Computed values

Task: estimate the rev-vdW-DF2 result for H2 on Mo(110) precovered with 2.3 ethylbenzene molecules per nm² (1.75 nm² cell, PhEt: ethylbenzene) (remark: it may split as it lands).
Answer: q_Bader(ads) -0.21 e, ΔΦ_ads 0.04 eV and highest-frequency harmonic mode of the adsorbate 2236 1/cm

Task: estimate the rev-vdW-DF2 result for two-layer GaSe in parallel orientation (lower layer AbbA, upper layer BccB) (site order bottom to top, uppercase = anion, symmetric double-gate doping, T_el = 300 K, fixed ions) (remark: not checked against measurements).
Answer: fraction of free carriers localised on layer 1 from the bottom at a hole concentration of 3×10¹³ cm⁻² 0.49, fraction of free carriers localised on layer 2 from the bottom at a hole concentration of 3×10¹³ cm⁻² 0.51, fraction of free carriers localised on layer 1 from the bottom at a hole concentration of 1×10¹³ cm⁻² 0.49, fraction of free carriers localised on layer 2 from the bottom at a hole concentration of 1×10¹³ cm⁻² 0.51, fraction of free carriers localised on layer 1 from the bottom at a hole concentration of 0.3×10¹³ cm⁻² 0.49 and fraction of free carriers localised on layer 2 from the bottom at a hole concentration of 0.3×10¹³ cm⁻² 0.51

Q: What does r2SCAN+rVV10 give for Re on Mo's site in free-standing monolayer MoSi2N4?
A: The preferred charge state when the Fermi level lies at the middle of the band gap is 1 e.

Task: estimate the RPBE ΔSCF on r2SCAN+rVV10 geometries result for a Sn atom (bonded to 3 N and C) of gaseous tris(dimethylamido)(methyl)tin (SnMe(NMe2)3) (free molecule).
Answer: core-level Sn 3d5/2 binding-energy shift (relative to Sn bonded to 4 C in gaseous SnMe4) 0.20 eV

Q: What does LAK on r2SCAN geometries give for an O atom (bonded to 3 In and 1 Zn; 3.34 Å from the defect) at an O vacancy holding one H (charge +1; as H on metal; the missing O was bonded to 3 In and 1 Ga; nearest metals In at 2.2 Å, In at 2.3 Å, Zn at 2.8 Å, In at 2.8 Å and Ga at 3.3 Å) in amorphous In-Ga-Zn oxide (In:Ga:Zn = 4:1:1) (remark: such values missed their lab check; a learned potential made the glass; the sign means little, as η is near 1)?
A: The C_Q (e²qQ/h) of ¹⁷O is 1.84 MHz.

Task: estimate the HSE06 on r2SCAN geometries result for an O atom (bonded to 2 In and 2 Zn; 2.74 Å from the defect) at an O vacancy (charge +2; the missing O was bonded to 3 In and 1 Zn; nearest metals In at 2.1 Å, In at 2.2 Å, Zn at 2.4 Å, In at 2.8 Å and Zn at 3.5 Å) in amorphous In-Ga-Zn oxide (In:Ga:Zn = 1:1:2) (remark: such values missed their lab check; a learned potential made the glass; includes a lasting rearrangement of the glass).
Answer: C_Q (e²qQ/h) of ¹⁷O -1.64 MHz

Q: What does transition-state theory on optB88-vdW//r2SCAN+rVV10 give for MoCl5 adsorbed on a full inhibitor layer of 3-hexyne (bound by hexyne → C6H9* + ½ H2; 2.7 per nm²), less one molecule per cell, on Cu(111) (clean surface) (supercell area of 1.48 nm²) (remark: not checked against measurements; the inhibitors move aside, over an unknown barrier; with estimated vibrations)?
A: The Arrhenius E_a for molecular desorption at 400 °C is 2.66 eV, the log10(k_des/s⁻¹) for molecular desorption at 250 °C is -7.9, the log10(k_des/s⁻¹) for molecular desorption at 400 °C is -2.2 and the log10(k_des/s⁻¹) for molecular desorption at 550 °C is 1.4.

Task: estimate the ωB97M-V//ωB97X-D3(BJ) result for the gas-phase ion-pair formation e⁻ + Nb(O)Me3 → NbMe3⁺ + O⁻ + e⁻ (remark: not checked against measurements; unsure, as CCSD(T) disagrees).
Answer: thermochemical threshold at 0 K 12.89 eV